First-principles data

According to PET-MAD-S 1.6 (machine-learned potential), B substituting for Si (next to 1 Ge and 3 Si) in Ge2Si3 (Cm) (1 in 18) has a substitution energy E_sub of 0.55 eV. According to WC, a monoclinic LiCuO2(100) slab (C2/m, no. 12) (5.0 Å thick) has a surface energy γ of 0.44 J m-2.